Al2SbAs [P-4m2], Al vacancy | r2SCAN+rVV10 with HSE06 band edges (remark: further charges may be stable) | emission width at 300 K (electron capture at charge 0): 0.28 eV
MgAl2SiN4 [#121], lithium at the magnesium position | r2SCAN with HSE06 band edges (remark: further charges may be stable) | emission width at 300 K (electron capture at charge 0): 0.64 eV
wurtzite GaN [P63mc], Ni on Ga's site | HSE06 hybrid DFT | emission width at 300 K (hole capture at charge -1): 0.47 eV
Bi3B5O12 [#62], bismuth vacancy, Wyck. 4c, x/a = 0.04, y/b = 0.25, z/c = 0.19 | r2SCAN+rVV10 with HSE06 band edges | emission width at 300 K (electron capture at charge -2): 0.79 eV
TiAs2O7 [C2/c], Mo on As's site | r2SCAN with HSE06 band edges | emission width at 300 K (hole capture at charge 0): 0.73 eV
Na3AsS3 [#198], germanium at the arsenic position | r2SCAN with HSE06 band edges | emission width at 300 K (electron capture at charge 0): 0.55 eV
CaTa2O(P4O13)(P2O7) [C2/m], Gd on Ca's site | r2SCAN with HSE06 band edges (remark: further charges may be stable) | emission width at 300 K (hole capture at charge 0): 0.77 eV
Al4B6O15 [R3], Mg on Al's site, site 3a at 0 0 0 | r2SCAN with HSE06 band edges (remark: further charges may be stable) | emission width at 300 K (electron capture at charge 0): 0.95 eV
YScO3 [#185], scandium-on-yttrium antisite, Wyckoff site 4b, x = 1/3, y = 2/3, z = 0.04 | r2SCAN with HSE06 band edges | emission width at 300 K (electron capture at charge +1): 0.59 eV
MgCd3Te4 [I-42m], Co on Mg's site | r2SCAN+rVV10 with HSE06 band edges | emission width at 300 K (hole capture at charge -1): 0.23 eV
CoPSe [Pbca], Se vacancy | r2SCAN with HSE06 band edges | emission width at 300 K (electron capture at charge +1): 0.27 eV
CdSnF6 [#148], niobium at the tin position | r2SCAN with HSE06 band edges | emission width at 300 K (hole capture at charge 0): 0.76 eV
ordered ZnSe0.2S0.8 [#119], zinc vacancy, 4e Wyckoff site, (x, y, z) = (0, 0, 0.2) | r2SCAN with HSE06 band edges (remark: further charges may be stable) | emission width at 300 K (electron capture at charge -1): 0.33 eV
ordered Hf0.75Ti0.25O2 [#2], oxygen vacancy, crystallographic site 2i, (x, y, z) = (0.43, 0.66, 0.92) | r2SCAN with HSE06 band edges (remark: further charges may be stable) | emission width at 300 K (hole capture at charge +1): 0.67 eV
YCo3O6 [#12], hydrogen at an interstitial site | r2SCAN with HSE06 band edges | emission width at 300 K (hole capture at charge 0): 0.50 eV
SrSnO3 [Cmcm], O vacancy, site 4c at 0 0.93 0.25 | r2SCAN with HSE06 band edges | emission width at 300 K (hole capture at charge +1): 0.60 eV